* HfGe2SiO8 (Cmmm): MACE-MPA-0+D3(BJ) (machine-learned potential) volume 9.8 Å³/atom
* orthorhombic vanadium(IV) oxide (VO₂) (Pnnm), on the lattice of MnO2: PBE magnetization M 0.00 μB/atom
* tetragonal Ag2 Pt1 (I4/mmm): PBE product of resistivity and electron mean free path in the ab plane 7.929 10⁻¹⁶ Ω m², c-axis resistivity–mean free path product 13.37 10⁻¹⁶ Ω m²
* orthorhombic Co1 Fe1 Ni6 (Cmmm): SevenNet-0 (machine-learned potential) Voigt–Reuss–Hill shear modulus 63.32 GPa, isotropic Young's modulus in the Voigt–Reuss–Hill (VRH) scheme 170.8 GPa
* MnFeNi2P2 (Pmn21), +1% uniaxial strain along [100]: PET-OMat-S (machine-learned potential) volume 11.2 Å³/atom
* Co3Ni2Si10 (C2/m): MACE-MPA-0 (machine-learned potential) bulk elastic modulus 191 GPa
* monoclinic Hf1 N3 Nb2 (P2/m): r2SCAN volume 11.0 Å³/atom
* Ag2S (Cmcm): HSE06+D4 (remark: doubtful: the step to a band edge, which was taken from another method's bands, may not hold here) calculated electronic band gap 1.64 eV; vs measured: Ag2S (P21/c): band gap = 1.1 eV (approximate)
* K2TaNbO6 (P4/mmm): LDA volume 12.4 Å³/atom
* hexagonal N3 Nb2 Ta1 (P-6m2): PBEsol density 10.84 g/cm3, mean nearest-neighbour (NN) spacing 2.191 angstrom, lattice parameter a 2.955 angstrom, c-axis length 16.56 angstrom, mean Ta-site bond distance (CN = 6) 2.191 angstrom
* monoclinic Mo1 Se1 Te1 (Pm), +0.5% uniaxial strain along [001]: rev-vdW-DF2 maximum first-shell bond length around selenium 2.562 angstrom, ⟨ε⊥⟩ -0.035 %
* cubic Sc1 Si4 Sn3 (Pm-3m): r2SCAN+rVV10 calculated electronic band gap 0.00 eV
* monoclinic Pb3 Se1 Te2 (C2/c): PBEsol volume 31.7 Å³/atom
* trigonal copper iron diselenide (CuFeSe₂) (P3m1): LDA DOS within ~0.2 eV of EF 1.155 states/eV per atom, average electron speed at the Fermi level 1.899 10⁵ m/s, spin polarisation of the electronic states near the Fermi level -39.30 %, largest on-site spin moment 2.986 μ_B
* tetragonal O4 Ta1 W1 (P-42₁m): r2SCAN volume 11.5 Å³/atom
* orthorhombic Ag2 Al2 Cu1 (Immm): PBE lattice parameter a 2.982 angstrom, b-axis length 3.923 angstrom, c-axis length 13.59 angstrom, density 6.962 g/cm3, mean nearest-neighbour (NN) spacing 2.674 angstrom, shortest Al–neighbor distance in the first coordination shell 2.623 angstrom